Calculated properties

Q: What does HSE06 give for In<sub>3</sub>Ni<sub>2</sub>Mn in P4/mmm, no. 123 (P = 1.5 GPa)?
A: The magnetization M is 0.00 μB per atom.

Q: What does HSE06+D3 give for C<sub>3</sub>H<sub>5</sub>ClN<sub>2</sub>Se in P2<sub>1</sub>/c, no. 14?
A: The computed energy gap is 5.16 eV.

Q: What does r2SCAN give for Ga<sub>4</sub>Co<sub>3</sub>Pt in R3, no. 146 (spin polarization neglected)?
A: The volume is 12.8 Å3/atom.

Q: What does OFR2 give for Ni<sub>4</sub>Nb<sub>2</sub>TaHfSi<sub>8</sub> in I4mm, no. 107 (moments aligned ferromagnetically)?
A: The electronic density of states near the Fermi level (within about 0.4 eV) is 0.524 states/eV per atom, the DOS spin polarization near E<sub>F</sub> is -8.26 % and the highest spin moment of any atom is 0.313 Bohr magnetons.

Task: estimate the r2SCAN result for Y<sub>2</sub>S<sub>2</sub>Se in C2, no. 5.
Answer: hole effective mass (harmonic mean over directions) 0.520 m₀ and energy per atom referenced to the Immm atomic arrangement 17.87 meV atom⁻¹

Q: What does PBEsol give for In<sub>5</sub>AgLa in P4/mmm, no. 123?
A: The heat of formation is -0.31 eV atom⁻¹.

Q: What does BLYP give for CoPd5 in R32 (at 6 GPa)?
A: The magnetization M is 0.61 μB per atom.

Q: What does vdW-DF-cx give for InAu<sub>6</sub>Ca<sub>2</sub> in Fm-3m, no. 225?
A: The electronic density of states near the Fermi level (within about 0.2 eV) is 0.263 states/eV per atom.

Q: What does r2SCAN give for WK<sub>4</sub>O<sub>5</sub> in I4, no. 79?
A: The heat of formation is -2.11 eV atom⁻¹.

Task: estimate the LDA result for ZrPtS4 in C2/m (remark: doubtful).
Answer: hole effective mass (harmonic mean over directions) 1.008 m₀

Task: estimate the HSE06 result for RbCsH<sub>2</sub>Cl<sub>4</sub> in I422, no. 97.
Answer: m<sub>e</sub>* 0.43 m₀

Task: estimate the PET-MAD-S 1.6 (machine-learned potential) result for ordered Hf<sub>0.25</sub>Ti<sub>0.75</sub>Si in Pmmm, no. 47 (uniaxially strained by -2% along [100]).
Answer: energy difference ΔE with respect to the unstrained lattice 3.327 meV atom⁻¹ and longitudinal stress in uniaxial tension (+) or compression (−) -3.627 GPa